DFT results

Q: What does rev-vdW-DF2 give for the band of the C-C stretch of CH bonded to two C and Hf (mixed with the skeletal bend at Hf bonded to five C, N and two O; the lower in wavenumber of 2 such; one mode per cell) at the reacting site after the step O-H* + O-Hf(C5H5)(NMe2)2* → (O)2Hf(C5H5)(NMe2)* + HNMe2 (earlier: HfCp(NMe2)3 binds at O-H and loses NMe2 as HNMe2) on amorphous SiO<sub>2</sub> surface carrying 4.1 × 10¹⁴ OH/cm² (1.5 nm² cell) (remark: one small patch, and a learned potential made the glass; the product may have lower forms)?
A: The mean length of the bonds involved in the stretch is 1.422 Å.

Q: What does r2SCAN+rVV10 give for the band of the symmetric Ru-C stretch of CH3 bonded to three Ru (mixed with the skeletal bend at Ru bonded to C and 9 Ru; one mode per cell) at the reacting site before the step Me* + H* → CH4 (earlier: CH4 dissociates at a bond to H) on Ru(0001) with no preadsorbed species (1.0 nm² cell)?
A: The mean length of the bonds involved in the stretch is 2.284 Å, the Cartesian force constant of the bonded pair projected onto the bond axis is 2.2 eV/Å² and the relative contribution of the named vibration to the band is 43 %.

Task: estimate the rev-vdW-DF2 result for the band of the Si-H stretch of SiH bonded to three Si (one mode per cell) at the reacting site after the step AsH3(g) → AsH2* + H* (at the two atoms of one dimer (bare Si and bare Si)) on pristine Si(001)(2×1) (2.4 nm² cell) (remark: the product may have lower forms).
Answer: mean length of the bonds involved in the stretch 1.504 Å

Q: What does r2SCAN+rVV10 give for the band of the symmetric N-C stretch of CH3 bonded to N (mixed with the rock of CH3 bonded to N; 3 modes per cell) at the reacting site after the step Ge-H* + Hf(NMe2)4 → Ge-Hf(NMe2)3* + HNMe2 on Ge(100)-(2×1) with the dangling bond of each dimer atom saturated by H (1.3 nm² cell) (remark: the product may have lower forms)?
A: The mean length of the bonds involved in the stretch is 1.450 Å, the Cartesian force constant of the bonded pair projected onto the bond axis is 20.1 eV/Å² and the relative contribution of the named vibration to the band is 52 %.

Q: What does DFT-PBEsol give for the band of the O-H stretch of hydrogen-bonded OH bonded to two Hf (the lower in wavenumber of 2 such; one mode per cell) at the reacting site after the step O-H* + Hf(OMe)4 → O-Hf(OMe)3* + MeOH on hydroxylated monoclinic HfO2(-111), with 2.3 terminal OH and 2.3 bridging OH per nm² (1.3 nm² cell) (remark: the product may have lower forms)?
A: The mean length of the bonds involved in the stretch is 1.019 Å.

Q: What does DFT-PBEsol give for the band of the antisymmetric Hf-Cl stretch of Cl bonded to Hf (mixed with the skeletal bend at In bonded to six O; the higher in wavenumber of 2 such; one mode per cell) at the reacting site after the step O-H* + HfCl4 → O-HfCl3* + HCl on hydroxylated bixbyite In<sub>2</sub>O<sub>3</sub>(111) surface with 3.4 bridging OH/nm² (1.8 nm² cell) (remark: the product may have lower forms)?
A: The mean length of the bonds involved in the stretch is 2.344 Å.

Task: estimate the DFT-PBEsol result for the band of the antisymmetric C-H stretch of CH3 bonded to Si (6 modes per cell) at the reacting site after the step O-H* + SiMe3(NMe2) → O-SiMe3* + HNMe2 on hydroxylated monoclinic ZrO2(-111), with 4.5 bridging OH per nm² (1.3 nm² cell) (remark: the product may have lower forms).
Answer: mean length of the bonds involved in the stretch 1.104 Å

Task: estimate the HSE06-D3(BJ) result for the band of the Al-N stretch of NH bonded to Al and Hf (mixed with the Hf-N stretch of NH bonded to Al and Hf; wag of NH2 bonded to Al and Hf; one mode per cell) at the reacting site after the step N-H* + HfCl4 → N-HfCl3* + HCl on NH<sub>2</sub>/H-terminated AlN(10-10) (one NH<sub>2</sub> on each surface Al, one H on each surface N) (0.9 nm² cell) (remark: the product may have lower forms).
Answer: mean length of the bonds involved in the stretch 1.822 Å

Task: estimate the DFT-PBEsol result for the band of the N-H stretch of hydrogen-bonded NH bonded to two Si (mixed with the O-H stretch of hydrogen-bonded OH bonded to Si; the higher in wavenumber of 2 such; one mode per cell) on a-Si<sub>2</sub>N<sub>2</sub>O surface (1.7 NH<sub>2</sub> nm⁻², 3.4 OH nm⁻², 3.4 NH nm⁻²) (1.2 nm² cell) (remark: one small patch, and a learned potential made the glass).
Answer: mean length of the bonds involved in the stretch 1.021 Å

Task: estimate the rev-vdW-DF2 result for the band of the N-H stretch of weakly hydrogen-bonded NH bonded to two Si (9 modes per cell) on β-Si3N4(0001) with 6.0 NH2 and 6.0 NH per nm² (1.5 nm² cell).
Answer: mean length of the bonds involved in the stretch 1.032 Å

Task: estimate the r2SCAN+rVV10 result for the band of the C-H stretch of CH bonded to C and Si (2 modes per cell) at the reacting site after the step C2H2(g) → C2H2* (at the two atoms of one dimer (bare Si and bare Si)) on otherwise H-covered 3C-SiC(001)-2×1 (1.5 nm² cell) (remark: the product may have lower forms).
Answer: mean length of the bonds involved in the stretch 1.092 Å and Cartesian force constant of the bonded pair projected onto the bond axis 30.9 eV/Å²

Task: estimate the r2SCAN+rVV10 result for the band of the antisymmetric Mo-F stretch of F bonded to Mo (mixed with the bend of OH bonded to two Al; the lower in wavenumber of 2 such; one mode per cell) at the reacting site after the step O-H* + MoF6 → O-MoF5* + HF on hydroxylated α-Al<sub>2</sub>O<sub>3</sub>(0001) with a bridging OH density of 15.3 nm⁻² (1.4 nm² cell) (remark: the product may have lower forms).
Answer: mean length of the bonds involved in the stretch 1.880 Å and Cartesian force constant of the bonded pair projected onto the bond axis 18.8 eV/Å²